Computed values

Sc2Co3Al [R-3m]
functional: r²SCAN
transport spin polarisation P_t (negative for minority spin): 0.00 %
ħω_p (minimum over directions): 2.31 eV
ħω_p (largest principal component): 3.31 eV
product of bulk resistivity and electron mean free path: 19.2 10⁻¹⁶ Ω m²
(ρλ)_min (best transport axis): 13.4 10⁻¹⁶ Ω m²
highest ρλ among the transport axes: 24.5 10⁻¹⁶ Ω m²

Sc2RhCu [Pmma]
functional: r²SCAN
transport spin polarisation P_t (negative for minority spin): 0.00 %
ħω_p (minimum over directions): 3.69 eV
ħω_p (largest principal component): 5.08 eV
product of bulk resistivity and electron mean free path: 12.7 10⁻¹⁶ Ω m²
(ρλ)_min (best transport axis): 10.2 10⁻¹⁶ Ω m²
highest ρλ among the transport axes: 18.5 10⁻¹⁶ Ω m²

LiCu2Si [Fm-3m]
functional: r²SCAN
transport spin polarisation P_t (negative for minority spin): 0.00 %
ħω_p (minimum over directions): 7.78 eV
ħω_p (largest principal component): 7.78 eV
product of bulk resistivity and electron mean free path: 9.1 10⁻¹⁶ Ω m²
(ρλ)_min (best transport axis): 9.1 10⁻¹⁶ Ω m²
highest ρλ among the transport axes: 9.1 10⁻¹⁶ Ω m²

HfZr3N4 [Pm-3m]
functional: r²SCAN
transport spin polarisation P_t (negative for minority spin): 0.00 %
ħω_p (minimum over directions): 8.80 eV
ħω_p (largest principal component): 8.80 eV
product of bulk resistivity and electron mean free path: 6.9 10⁻¹⁶ Ω m²
(ρλ)_min (best transport axis): 6.9 10⁻¹⁶ Ω m²
highest ρλ among the transport axes: 6.9 10⁻¹⁶ Ω m²

C49 HfSi2 [Cmcm]
functional: r2SCAN+rVV10
transport spin polarisation P_t (negative for minority spin): 0.00 %
r.m.s. velocity on the Fermi surface: 6.71 10⁵ m/s
ħω_p (minimum over directions): 2.65 eV
product of bulk resistivity and electron mean free path: 23.1 10⁻¹⁶ Ω m²
(ρλ)_min (best transport axis): 16.7 10⁻¹⁶ Ω m²
highest ρλ among the transport axes: 41.2 10⁻¹⁶ Ω m²

Sr4RuPd [C2/c]
functional: r²SCAN
transport spin polarisation P_t (negative for minority spin): 12 %
ħω_p (minimum over directions): 1.52 eV
ħω_p (largest principal component): 2.94 eV
product of bulk resistivity and electron mean free path: 39.1 10⁻¹⁶ Ω m²
(ρλ)_min (best transport axis): 22.0 10⁻¹⁶ Ω m²
highest ρλ among the transport axes: 74.5 10⁻¹⁶ Ω m²

Li2Pt2Sn [P-3m1]
functional: r2SCAN+rVV10
transport spin polarisation P_t (negative for minority spin): 0.00 %
r.m.s. velocity on the Fermi surface: 8.81 10⁵ m/s
ħω_p (minimum over directions): 2.92 eV
product of bulk resistivity and electron mean free path: 11.7 10⁻¹⁶ Ω m²
(ρλ)_min (best transport axis): 8.6 10⁻¹⁶ Ω m²
highest ρλ among the transport axes: 38.4 10⁻¹⁶ Ω m²

CaRhCu [Imma]
functional: r²SCAN
transport spin polarisation P_t (negative for minority spin): 0.00 %
ħω_p (minimum over directions): 3.14 eV
ħω_p (largest principal component): 4.43 eV
product of bulk resistivity and electron mean free path: 14.4 10⁻¹⁶ Ω m²
(ρλ)_min (best transport axis): 11.5 10⁻¹⁶ Ω m²
highest ρλ among the transport axes: 17.9 10⁻¹⁶ Ω m²

In5Te6 [R-3m]
functional: r2SCAN+rVV10
transport spin polarisation P_t (negative for minority spin): 0.00 %
r.m.s. velocity on the Fermi surface: 8.35 10⁵ m/s
ħω_p (minimum over directions): 1.96 eV
product of bulk resistivity and electron mean free path: 25.1 10⁻¹⁶ Ω m²
(ρλ)_min (best transport axis): 18.4 10⁻¹⁶ Ω m²
highest ρλ among the transport axes: 94.6 10⁻¹⁶ Ω m²

L10 PdCd
functional: r2SCAN+rVV10
transport spin polarisation P_t (negative for minority spin): 0.00 %
r.m.s. velocity on the Fermi surface: 12.06 10⁵ m/s
ħω_p (minimum over directions): 6.35 eV
product of bulk resistivity and electron mean free path: 11.7 10⁻¹⁶ Ω m²
(ρλ)_min (best transport axis): 8.4 10⁻¹⁶ Ω m²
highest ρλ among the transport axes: 14.6 10⁻¹⁶ Ω m²

ZrPt [Pm-3m]
functional: r²SCAN
transport spin polarisation P_t (negative for minority spin): 0.00 %
ħω_p (minimum over directions): 6.93 eV
ħω_p (largest principal component): 6.93 eV
product of bulk resistivity and electron mean free path: 6.4 10⁻¹⁶ Ω m²
(ρλ)_min (best transport axis): 6.4 10⁻¹⁶ Ω m²
highest ρλ among the transport axes: 6.4 10⁻¹⁶ Ω m²

211 MAX phase Nb2AlC
functional: r²SCAN
transport spin polarisation P_t (negative for minority spin): 0.00 %
ħω_p (minimum over directions): 2.43 eV
ħω_p (largest principal component): 5.57 eV
product of bulk resistivity and electron mean free path: 13.4 10⁻¹⁶ Ω m²
(ρλ)_min (best transport axis): 10.0 10⁻¹⁶ Ω m²
highest ρλ among the transport axes: 42.4 10⁻¹⁶ Ω m²

ScHf4N4 [I4/m]
functional: r²SCAN
transport spin polarisation P_t (negative for minority spin): 0.00 %
ħω_p (minimum over directions): 3.79 eV
ħω_p (largest principal component): 4.73 eV
product of bulk resistivity and electron mean free path: 16.1 10⁻¹⁶ Ω m²
(ρλ)_min (best transport axis): 13.7 10⁻¹⁶ Ω m²
highest ρλ among the transport axes: 17.6 10⁻¹⁶ Ω m²

In3Te2 [R-3m]
functional: r²SCAN
transport spin polarisation P_t (negative for minority spin): 0.00 %
ħω_p (minimum over directions): 3.47 eV
ħω_p (largest principal component): 4.73 eV
product of bulk resistivity and electron mean free path: 23.1 10⁻¹⁶ Ω m²
(ρλ)_min (best transport axis): 20.1 10⁻¹⁶ Ω m²
highest ρλ among the transport axes: 33.2 10⁻¹⁶ Ω m²

InSn4Bi [C2/m]
functional: r²SCAN
transport spin polarisation P_t (negative for minority spin): 0.00 %
ħω_p (minimum over directions): 7.24 eV
ħω_p (largest principal component): 8.99 eV
product of bulk resistivity and electron mean free path: 9.0 10⁻¹⁶ Ω m²
(ρλ)_min (best transport axis): 7.9 10⁻¹⁶ Ω m²
highest ρλ among the transport axes: 12.0 10⁻¹⁶ Ω m²

Ti2SnN [P63/mmc]
functional: r²SCAN
transport spin polarisation P_t (negative for minority spin): 0.00 %
ħω_p (minimum over directions): 3.36 eV
ħω_p (largest principal component): 5.71 eV
product of bulk resistivity and electron mean free path: 10.2 10⁻¹⁶ Ω m²
(ρλ)_min (best transport axis): 7.9 10⁻¹⁶ Ω m²
highest ρλ among the transport axes: 24.6 10⁻¹⁶ Ω m²

half-Heusler MgPtSb
functional: r²SCAN
transport spin polarisation P_t (negative for minority spin): 0.00 %
ħω_p (minimum over directions): 6.35 eV
ħω_p (largest principal component): 6.35 eV
product of bulk resistivity and electron mean free path: 11.4 10⁻¹⁶ Ω m²
(ρλ)_min (best transport axis): 11.4 10⁻¹⁶ Ω m²
highest ρλ among the transport axes: 11.4 10⁻¹⁶ Ω m²

Ba5GeBr4 [I4/m]
functional: r²SCAN
transport spin polarisation P_t (negative for minority spin): 0.00 %
ħω_p (minimum over directions): 2.73 eV
ħω_p (largest principal component): 3.26 eV
product of bulk resistivity and electron mean free path: 31.6 10⁻¹⁶ Ω m²
(ρλ)_min (best transport axis): 25.6 10⁻¹⁶ Ω m²
highest ρλ among the transport axes: 35.9 10⁻¹⁶ Ω m²

LiCa3Te4 [Pm-3m]
functional: r2SCAN+rVV10
transport spin polarisation P_t (negative for minority spin): -58 %
r.m.s. velocity on the Fermi surface: 2.88 10⁵ m/s
ħω_p (minimum over directions): 1.93 eV
product of bulk resistivity and electron mean free path: 40.3 10⁻¹⁶ Ω m²
(ρλ)_min (best transport axis): 40.3 10⁻¹⁶ Ω m²
highest ρλ among the transport axes: 40.3 10⁻¹⁶ Ω m²

CuIn2Se4 [I-4]
functional: r²SCAN
transport spin polarisation P_t (negative for minority spin): 0.00 %
ħω_p (minimum over directions): 2.41 eV
ħω_p (largest principal component): 2.50 eV
product of bulk resistivity and electron mean free path: 25.3 10⁻¹⁶ Ω m²
(ρλ)_min (best transport axis): 25.0 10⁻¹⁶ Ω m²
highest ρλ among the transport axes: 25.9 10⁻¹⁶ Ω m²

WSi [P4/nmm]
functional: r²SCAN
transport spin polarisation P_t (negative for minority spin): 0.00 %
ħω_p (minimum over directions): 3.39 eV
ħω_p (largest principal component): 3.44 eV
product of bulk resistivity and electron mean free path: 25.9 10⁻¹⁶ Ω m²
(ρλ)_min (best transport axis): 25.3 10⁻¹⁶ Ω m²
highest ρλ among the transport axes: 26.2 10⁻¹⁶ Ω m²

Ca2AuZn3 [Cm]
functional: r²SCAN
transport spin polarisation P_t (negative for minority spin): 0.00 %
ħω_p (minimum over directions): 3.81 eV
ħω_p (largest principal component): 4.99 eV
product of bulk resistivity and electron mean free path: 15.0 10⁻¹⁶ Ω m²
(ρλ)_min (best transport axis): 13.1 10⁻¹⁶ Ω m²
highest ρλ among the transport axes: 17.4 10⁻¹⁶ Ω m²

Li2BaSi [Pmmn]
functional: r²SCAN
transport spin polarisation P_t (negative for minority spin): 0.00 %
ħω_p (minimum over directions): 0.63 eV
ħω_p (largest principal component): 0.97 eV
product of bulk resistivity and electron mean free path: 216.0 10⁻¹⁶ Ω m²
(ρλ)_min (best transport axis): 148.9 10⁻¹⁶ Ω m²
highest ρλ among the transport axes: 298.2 10⁻¹⁶ Ω m²

CuAl2-type Ta2Ni [I4/mcm]
functional: r²SCAN
transport spin polarisation P_t (negative for minority spin): 0.00 %
ħω_p (minimum over directions): 3.66 eV
ħω_p (largest principal component): 4.40 eV
product of bulk resistivity and electron mean free path: 11.1 10⁻¹⁶ Ω m²
(ρλ)_min (best transport axis): 9.1 10⁻¹⁶ Ω m²
highest ρλ among the transport axes: 12.5 10⁻¹⁶ Ω m²

TiV2C [P4/nmm]
functional: r²SCAN
transport spin polarisation P_t (negative for minority spin): 0.00 %
ħω_p (minimum over directions): 2.04 eV
ħω_p (largest principal component): 3.17 eV
product of bulk resistivity and electron mean free path: 15.7 10⁻¹⁶ Ω m²
(ρλ)_min (best transport axis): 12.7 10⁻¹⁶ Ω m²
highest ρλ among the transport axes: 29.1 10⁻¹⁶ Ω m²

eta-phase (Nb3Ni2Si)
functional: r²SCAN
transport spin polarisation P_t (negative for minority spin): 0.00 %
ħω_p (minimum over directions): 1.64 eV
ħω_p (largest principal component): 1.64 eV
product of bulk resistivity and electron mean free path: 27.7 10⁻¹⁶ Ω m²
(ρλ)_min (best transport axis): 27.7 10⁻¹⁶ Ω m²
highest ρλ among the transport axes: 27.7 10⁻¹⁶ Ω m²

L10 NiCu [P4/mmm]
functional: r²SCAN
transport spin polarisation P_t (negative for minority spin): 15 %
ħω_p (minimum over directions): 6.17 eV
ħω_p (largest principal component): 6.53 eV
product of bulk resistivity and electron mean free path: 6.2 10⁻¹⁶ Ω m²
(ρλ)_min (best transport axis): 5.8 10⁻¹⁶ Ω m²
highest ρλ among the transport axes: 7.2 10⁻¹⁶ Ω m²

Hf3Ge2 [P4/mbm]
functional: r²SCAN
transport spin polarisation P_t (negative for minority spin): 0.00 %
ħω_p (minimum over directions): 3.30 eV
ħω_p (largest principal component): 3.75 eV
product of bulk resistivity and electron mean free path: 16.1 10⁻¹⁶ Ω m²
(ρλ)_min (best transport axis): 13.2 10⁻¹⁶ Ω m²
highest ρλ among the transport axes: 18.2 10⁻¹⁶ Ω m²

Ba2Ga [C2/m]
functional: r²SCAN
transport spin polarisation P_t (negative for minority spin): 0.00 %
ħω_p (minimum over directions): 1.35 eV
ħω_p (largest principal component): 2.35 eV
product of bulk resistivity and electron mean free path: 35.3 10⁻¹⁶ Ω m²
(ρλ)_min (best transport axis): 21.8 10⁻¹⁶ Ω m²
highest ρλ among the transport axes: 57.6 10⁻¹⁶ Ω m²

La4P3S [Cmmm]
functional: r2SCAN+rVV10
transport spin polarisation P_t (negative for minority spin): 0.00 %
r.m.s. velocity on the Fermi surface: 6.99 10⁵ m/s
ħω_p (minimum over directions): 3.40 eV
product of bulk resistivity and electron mean free path: 29.4 10⁻¹⁶ Ω m²
(ρλ)_min (best transport axis): 28.9 10⁻¹⁶ Ω m²
highest ρλ among the transport axes: 30.3 10⁻¹⁶ Ω m²

HoPtGa [Pnma]
functional: r²SCAN
transport spin polarisation P_t (negative for minority spin): 0.00 %
ħω_p (minimum over directions): 3.41 eV
ħω_p (largest principal component): 4.62 eV
product of bulk resistivity and electron mean free path: 15.4 10⁻¹⁶ Ω m²
(ρλ)_min (best transport axis): 12.3 10⁻¹⁶ Ω m²
highest ρλ among the transport axes: 23.4 10⁻¹⁶ Ω m²

NbMo3 [Immm]
functional: r²SCAN
transport spin polarisation P_t (negative for minority spin): 0.00 %
ħω_p (minimum over directions): 6.95 eV
ħω_p (largest principal component): 7.79 eV
product of bulk resistivity and electron mean free path: 8.0 10⁻¹⁶ Ω m²
(ρλ)_min (best transport axis): 7.2 10⁻¹⁶ Ω m²
highest ρλ among the transport axes: 9.3 10⁻¹⁶ Ω m²